First-principles data

rev-vdW-DF2 predicts that Zr substituting for one Mo atom at a depth of 3.0 Å in Mo(100) has a height of Zr above the clean surface's top atoms of -3.00 Å, a displacement of Zr from the lattice site of 0.03 Å, a distance from Zr to the nearest Mo of 2.77 Å, a Bader charge of Zr of 1.08 e and a largest displacement of a host atom of 0.07 Å.
rev-vdW-DF2 gives Zr in place of one Al atom in the top plane of the Al/Co-terminated CoAl(110) surface a height of Zr above the clean surface's top atoms of 0.23 Å, a displacement of Zr from the lattice site of 0.23 Å, a distance from Zr to the nearest Co of 2.54 Å, a distance from Zr to the nearest Al of 2.91 Å, a Bader charge of Zr of 1.22 e and a largest displacement of a host atom of 0.09 Å.
rev-vdW-DF2 predicts that Si-terminated MnP-type RhSi(011) with one Si atom replaced by Zr at a depth of 4.2 Å (axes b < a < c) (remark: a whole plane shifted sideways, so it may depend on the slab's size) has a height of Zr above the clean surface's top atoms of -4.24 Å, a displacement of Zr from the lattice site of 0.64 Å, a distance from Zr to the nearest Rh of 2.50 Å, a distance from Zr to the nearest Si of 2.88 Å, a Bader charge of Zr of 1.57 e and a largest displacement of a host atom of 0.71 Å.
rev-vdW-DF2 gives the hexagonal MoSi2(10-11) surface (Si-terminated) containing one Zr-on-Mo point defect at a depth of 4.6 Å a height of Zr above the clean surface's top atoms of -4.51 Å, a displacement of Zr from the lattice site of 0.06 Å, a distance from Zr to the nearest Si of 2.60 Å, a distance from Zr to the nearest Mo of 3.14 Å, a Bader charge of Zr of 1.16 e and a largest displacement of a host atom of 0.11 Å.